DFT results

compound & space group & system & functional & remark & result \\
\hline
tetragonal Pd$_{7}$Zn & I4/mmm & - & DFT-PBEsol & - & density of states within about 0.2 eV of the Fermi level 1.302 states/eV per atom; shear modulus (Hill average) 56.18 GPa; Young's modulus (Hill average) 153.8 GPa; elastic constant C11 236.4 GPa; elastic constant C12 179.1 GPa; elastic constant C13 173.0 GPa \\
CsCl-type cobalt monosilicide & - & ε$_{biax}$ = -2.25% in the (001) plane, all other strains zero & PET-OMat-S (machine-learned potential) & - & energy relative to the unstrained cell 14.40 meV/atom; mean in-plane stress, positive in tension -9.968 GPa \\
orthorhombic TaW$_{3}$Ru$_{2}$ & Cmm2 & - & DFT-PBEsol & - & volume 15 Å³ per atom \\
hexagonal ditungsten nitride & P6$_{3}$/mmc & (10$\bar{1}$0) in-plane biaxial strain of +4.5% & DFT (LDA) & - & density of states within about 0.2 eV of the Fermi level 0.564 states/eV per atom; energy relative to the unstrained cell 81.23 meV/atom; mean in-plane stress, positive in tension 23.22 GPa \\
tetragonal Sc$_{2}$S & P4/nmm & - & r²SCAN-L & - & calculated band gap 0.0 eV \\
tetragonal CuAl$_{3}$Sb$_{2}$Te$_{2}$ & P$\bar{4}$m2 & - & WC & doubtful: it includes the strain energy of another functional's geometry & formation energy -0.2 eV per atom \\
orthorhombic Rh$_{3}$PtAl$_{4}$ & Pmmm & - & PET-OMat-S (machine-learned potential) & - & formation energy -1.0 eV per atom \\
orthorhombic PrMn$_{2}$SiGe & Cmcm & - & DFT-PBEsol & doubtful & formation energy -0.5 eV per atom \\
monoclinic In$_{2}$Ga$_{4}$SbP$_{5}$ & Cm & - & DFT-PBEsol & - & formation energy -0.2 eV per atom \\
RbLi2InBr5Cl & P1, No. 1 & - & DFT-r2SCAN & - & calculated smallest direct gap 3.549 eV \\
orthorhombic Ni$_{2}$GeSi & Pmn2$_{1}$ & - & DFT-r2SCAN & - & electron-phonon coupling constant λ 0.233; electrons' mean free path at 300 K 13.01 nm \\
orthorhombic LiBaSrCuO$_{4}$ & Pmmm & - & optB88-vdW & - & volume 15 Å³ per atom \\